When the reaction Si-F + HCl → Si-Cl + HF of one molecule with one Si-F bond in fluorosilicate glass (SiOF) with 7% F (modelled as Si36F8O68) (at one 1.57 Å bond picked as typical, with the attacked Si bonded to 1 F and 3 O, and the leaving F to 1 Si) is calculated with PBE0-D3(BJ) on r2SCAN+rVV10 geometries (remark: not checked against measurements; the glass is a bond-switching model), the energy of the pre-reaction complex relative to the gas-phase molecule and the bare glass is -0.37 eV.